r²SCAN predicts that CdZnSeS (space group P3m1) has a specific heat capacity at constant volume cV (T = 298 K) of 0.324 J g⁻¹ K⁻¹.

r²SCAN predicts that In3PO4 (space group P6_3) has a calculated smallest direct band-gap energy Eg,dir of 1.96 eV.

r²SCAN + SOC gives MoSeS (space group P-6m2) (remark: The undoped crystal's own electrons and holes change the coefficient by 10 μV/K or more up to 10¹⁸ per cm³ at 600 K and up to 10¹⁹ at 900 K, and the second set's often at heavier doping and lower temperature too. Those values hang on the gap, and on giving electrons and holes the same relaxation time. r2SCAN usually makes a gap too narrow. HSE06 gives these bands a gap of 0.97 eV) a thermopower S (undoped, a direction, 600 K) of -185 μV K⁻¹, a thermopower S (undoped, a direction, 900 K) of -118 μV K⁻¹, a Seebeck coefficient Sc of the undoped material at 600 K of 702 μV K⁻¹ and a Seebeck coefficient Sc of the undoped material at 900 K of 486 μV K⁻¹.

r²SCAN gives Zn2(BO3)(OH) (space group P2_1) (remark: signs depend on the cell's orientation) a piezoelectric constant d14 of 10.9 pC/N, a piezoelectric constant d16 of -8.1 pC/N, a piezoelectric constant d21 of 1.5 pC/N, a piezoelectric constant d22 of -6.0 pC/N, a piezoelectric constant d23 of -8.7 pC/N and a piezoelectric constant d25 of 10.2 pC/N.

r²SCAN gives NaBiO2 (space group C2/c) a static dielectric constant of 17.8.

r²SCAN gives CdGeP2 chalcopyrite an rms atomic displacement of cadmium per Cartesian direction at 298 K of 0.112 Å, an rms atomic displacement of germanium per Cartesian direction at 298 K of 0.085 Å and an rms atomic displacement of phosphorus per Cartesian direction at 298 K of 0.091 Å.

r²SCAN predicts that BaV2SiO8 (space group P-3) has a volume per atom of 13.8 Å³ per atom.

HSE06 + SOC gives AgCuIn2S4 (space group I-42m) a thermopower S (undoped, a direction, 600 K) of -612 μV K⁻¹, a thermopower S (undoped, a direction, 900 K) of -394 μV K⁻¹, a Seebeck coefficient Sc of the undoped material at 600 K of -645 μV K⁻¹ and a Seebeck coefficient Sc of the undoped material at 900 K of -415 μV K⁻¹.